DFT results

Ba$_{6}$Bi$_{2}$PN (space group P2$_{1}$/c, No. 14) by r2SCAN+rVV10 -> electrons per atom (filled shells, P 3p) 4.9, band centre from the valence band top (filled shells, P 3p) -0.92 eV, electrons per atom (filled shells, N 2p) 4.8, band centre from the valence band top (filled shells, N 2p) -0.94 eV
Mg$_{2}$Rh$_{3}$Al$_{9}$ intermetallic (space group C2/c, No. 15) by r²SCAN -> electrons per atom (filled shells, Rh 4d) 8.6, band centre from the Fermi level (filled shells, Rh 4d) -3.25 eV, electrons per atom (filled shells, Al 3p) 2.3, band centre from the Fermi level (filled shells, Al 3p) -3.78 eV
barium thorium zirconium arsenide (Ba$_{3}$Th$_{2}$ZrAs$_{6}$) (space group C2/m, No. 12) by r2SCAN+rVV10 -> electrons per atom (filled shells, As 4s) 1.6, band centre from the valence band top (filled shells, As 4s) -9.60 eV, electrons per atom (filled shells, As 4p) 4.2, band centre from the valence band top (filled shells, As 4p) -1.66 eV
Li$_{9}$NS$_{3}$ (space group Pm$\bar{3}$m, No. 221) by r²SCAN -> electrons per atom (filled shells, N 2p) 5.0, band centre from the valence band top (filled shells, N 2p) -0.28 eV, electrons per atom (filled shells, S 3p) 5.4, band centre from the valence band top (filled shells, S 3p) -2.41 eV
Ir$_{3}$Zn$_{8}$ intermetallic (space group C2/m, No. 12) by r²SCAN -> electrons per atom (filled shells, Ir 5d) 8.6, band centre from the Fermi level (filled shells, Ir 5d) -2.76 eV, electrons per atom (filled shells, Zn 3d) 10, band centre from the Fermi level (filled shells, Zn 3d) -7.58 eV
LaNiRhGaSn (space group P4/nmm, No. 129) by r²SCAN -> electrons per atom (filled shells, Sn 5s) 1.4, band centre from the Fermi level (filled shells, Sn 5s) -7.82 eV, electrons per atom (filled shells, Sn 5p) 2.9, band centre from the Fermi level (filled shells, Sn 5p) -2.80 eV
IrPt2 (space group P-3m1) by r²SCAN -> electrons per atom (filled shells, Ir 5d) 7.8, band centre from the Fermi level (filled shells, Ir 5d) -3.56 eV, electrons per atom (filled shells, Pt 5d) 8.9, band centre from the Fermi level (filled shells, Pt 5d) -3.77 eV
Sr3PdIn3 (space group C2/m) by r²SCAN -> electrons per atom (filled shells, Pd 4d) 9.5, band centre from the Fermi level (filled shells, Pd 4d) -2.96 eV, electrons per atom (filled shells, In 5s) 1.5, band centre from the Fermi level (filled shells, In 5s) -5.28 eV, electrons per atom (filled shells, In 5p) 2.6, band centre from the Fermi level (filled shells, In 5p) -1.56 eV